Simulation summary

## Ta4Nb (space group I4/m), neutral Ta-on-Nb antisite, 25-atom cell
HSE12s results
DOS near EF (about ±0.4 eV): 1.131 states/eV per atom

## tetragonal ordered Sr0.5Ca0.5O (space group P4/mmm), (1 1 0) surface plane, 7.4 Å slab
DFT-PBEsol results
EA: 1.1 eV

## cubic ZrAuZn2 (space group F-43m)
AM05 results
DOS near EF (about ±0.4 eV): 0.343 states/eV per atom

## Hf3Zr3C2N4 (space group P3m1), P substituting for C (next to 6 Zr), 1 in 6
rMS-RPBEl results
remark: doubtful: it includes the strain energy of another functional's geometry
substitution energy: 1.2 eV

## hexagonal Mg3Pt3In2 (space group P63/mcm), Mg_In[0] defect, cell size N_atoms = 32
r2SCAN-L results
DOS near EF (about ±0.4 eV): 0.364 states/eV per atom

## In2Ga3Al3P8 (space group Pm), Ge substituting for In (site 1 of 2), 1 in 4
DFT-PBEsol results
substitution energy: 1.0 eV

## tetragonal RbCl2F (space group P4/mmm)
DFT-PBEsol results
electron effective mass m*: 0.47 m_0

## A15 Nb3Si (space group Pm-3n), Ge_Si defect, sublattice concentration 1/8
DFT (LDA) results
DOS near EF (about ±0.4 eV): 1.091 states/eV per atom